First-principles data

With RPBE, we obtain for an individual Zn atom on the (211) surface of Mo (remark: the same calculation in r2SCAN+rVV10 missed its lab check on metal adatoms) an energy change on adsorbing an isolated atom on the surface (negative if bound) of -1.464 eV. With DD-r2SCAN, we obtain for the nitrogen-sulfur pair (N_Ge–S_Ge) in Ge-I (in its lowest form at each charge) a lowest principal value of the force dipole tensor at defect charge q = +1, Fermi level at the top of the valence band (positive when it dilates the crystal) of -16.0 eV, an elastic dipole P_mid (intermediate eigenvalue, positive for outward expansion of the crystal), charge +1, EF = VBM of -16.0 eV and a highest elastic dipole principal value for the defect with charge +1, Fermi level at the top of the valence band (expansion positive) of 6.8 eV. With DD-PBE0 on HSE06 geometries, we obtain for Hf on Al's site next to S on N's site in wurtzite AlN (space group P63mc) (charge +1, spin 1/2, about Cs symmetry, nucleus: S with 3 Al at 2.21 Å and 1 Hf at 2.41 Å, part of the defect, 2.41 Å from the atom with the most spin) (remark: the isotropic part lacks core polarization) an isotropic hyperfine parameter a for ³³S of -12.4 MHz and a ³³S anisotropic hf interaction constant b (A_parallel = a_iso + 2b) of -0.84 MHz. Calculations on an isolated Mg atom adsorbed on the bare (101) facet of anatase TiO2 with r2SCAN+rVV10 (remark: this method missed its lab check on barriers; the search for paths was incomplete; the adatom is metastable, as it's lower once it enters or rearranges the surface; it may sink or react before it hops; it lies within the top layers, so is no ordinary adatom; assumes that the spin changes freely along the path) yield a hopping diffusion barrier E_hop along the lowest-barrier direction of 1.781 eV and an Ed (hopping, second easiest direction) of 2.585 eV. With r2SCAN+rVV10, we obtain for SiF4 adsorbed on bare β-Ga2O3(010) (coverage 0.73 per nm², reacted: split into SiF3 (on Ga and O) and F (on Ga), 1 Si-F bond opened) (remark: not checked against measurements; the surface is metastable, as it has a lower form; other products may be lower) an adsorption energy of the reacted state relative to the gas-phase molecule (negative if exothermic) of -2.64 eV. Calculations on the Mn_Al substitution at the CSL Σ7 (321)[-111] symmetric tilt boundary in NiAl (CsCl structure) (most stable site, one solute atom per 0.92 nm²) with r2SCAN meta-GGA yield a d_min(Mn-Ni) at the Mn solute of 2.50 Å, a d_min(Mn-Al) at the Mn solute of 2.68 Å, a Mn solute charge from Bader analysis of 0.64 e, a Hirshfeld magnetic moment of the Mn solute of 3.83 μ_B and a Mn solute Voronoi volume of 13.9 Å³. Calculations on an O atom (bonded to 1 Ga and 2 Zn; 3.84 Å from the defect) at an O vacancy (charge 0; the missing O was bonded to 4 Zn; nearest metals Zn at 1.7 Å, Zn at 1.8 Å, Zn at 2.0 Å, Zn at 3.1 Å and Zn at 3.3 Å) in amorphous Ga-Zn-O with Ga:Zn = 1:2 with HSE06 on r2SCAN geometries (remark: such values missed their lab check; a learned potential made the glass) yield a ¹⁷O NMR quadrupolar coupling parameter C_Q of 4.96 MHz. With r2SCAN with half a core hole, we obtain for an O atom (neighbours In at 2.06 Å (which has 6 O), In at 2.11 Å (6 O), In at 2.20 Å (6 O), In at 2.27 Å (5 O)) in amorphous In-Ga-O with In:Ga = 3:1 (defect-free, quenched sample 5, 1 eV broadening, energy scale calibrated to ZnO's measured peak) (remark: not checked against measurements; a learned potential made the glass) an O K-edge absorption cross section at the 1st of 3 peaks of 1.22 Mb, an O K-edge absorption cross section at the 2nd of 3 peaks of 0.96 Mb and an O K-edge XAS peak height (absolute cross section, 3rd of 3 peaks) of 0.65 Mb. With TASK, we obtain for N-vacancy defect near the interface between SiO2 and GaN(1-100) (1.8 Å into the GaN from interface 2, at a site bonded to 4 Ga) (remark: one site in one model; a metastable level in HSE06; the defect moves or rebonds away from this site; its rebonding leaves an atom further out short of a bond; not converged with the cell's size; a charge may be bound only by the small cell; the same calculation in HSE06 missed its lab check) a +3/+2 trap level above the GaN valence band edge of 1.44 eV. With PBEsol on r2SCAN geometries, we obtain for B substituting for Ta in amorphous Ni50Ta50 (mean over sites) (remark: the same calculation in r2SCAN missed its lab check; a learned potential made the glass; some hops differ from the host atom's; only 1 site gave a value; sites were chosen for an easy hop of the host's atom) a vacancy-mechanism activation energy referenced to Ta self-diffusion, ΔEm − Eb with Eb positive for attraction of 1.04 eV. With PBEsol ΔSCF on r2SCAN+rVV10 geometries, we obtain for a surface Ga atom (bonded to 3 N, and to Co of the adsorbate; 0.1 Å above the adsorbate-free surface's top heavy atom) beside intact adsorbed CoCp(CO)2 on bare (10-10) face of GaN (coverage 1.01 per nm²) (remark: its lab check passed, but had no case like this; its calibration, in a metal, may not carry over) a Ga 2p3/2 BE (vs. E_vac of the adsorbate-free surface, one-point calibration to experiment) of 1121.94 eV. Calculations on a Ga atom (bonded to 4 O; 3.60 Å from the defect) at an O vacancy holding two H (charge 0; as two H on metals; the missing O was bonded to 3 Ga; nearest metals Ga at 1.8 Å, Ga at 2.1 Å, Ga at 2.2 Å, Zn at 3.4 Å and Ga at 3.5 Å) in amorphous Ga-Zn-O with Ga:Zn = 2:1 with LAK on r2SCAN geometries (remark: such values missed their lab check; a learned potential made the glass) yield a C_Q(⁷¹Ga) of 20.7 MHz. Calculations on the protonolysis reaction ZrCl4(g) + CH3CH2OH(g) → Zr(CH3CH2O)Cl3(g) + HCl(g) with PBE0-D3(BJ)//ωB97X-D3(BJ) (remark: the same calculation in ωB97M-V missed its lab check on transition metals' reaction enthalpies) yield a molar reaction enthalpy ΔrH at T = 298 K of -6.1 kJ/mol. With r2SCAN meta-GGA, we obtain for the boron-boron pair (B_Si–B_Si) in 4H-CSi (4H polytype, charge 0, C1 symmetry, local vibrational mode: the 2nd highest of 4, mostly of atoms other than the defect's B and B, in a phonon gap) (remark: its lab check passed, but had no case like this) a harmonic vibrational wavenumber of 718 1/cm and an ω_harm (¹¹B → ¹⁰B at both defect B atoms) of 719 1/cm. With LC-ωPBE-D3(BJ)/SMD//B3LYP-D4, we obtain for the aqueous cleavage of the Si-N bond of Si(SiH3)3-NHSiH3 (a cluster model of silicon-rich nitride) by F⁻ (3 further explicit waters, etchant at 1 mol/L, associative path) (remark: this method missed its lab check; the change with temperature is unreliable; the vibrations don't confirm a saddle; ωB97M-V's Si-N barriers are far below those from measured etch rates) a decadic logarithm of the Eyring–Polanyi rate per bond in s⁻¹ at 80 °C with etchant at 1 mol dm⁻³ of -1.1. With r2SCAN+rVV10, we obtain for the reaction O-SiH3* + O → O-SiH2* + OH (hydrogen abstraction by a radical; following O-H* + SiH3(NiPr2) → O-SiH3* + HNiPr2; the grafted Si is bonded to one O of the surface) on α-cristobalite SiO2(101) surface with 4.9 single silanol groups/nm² (1.63 nm² cell) a ΔZPE (separated reactants → separated products) of -0.04 eV.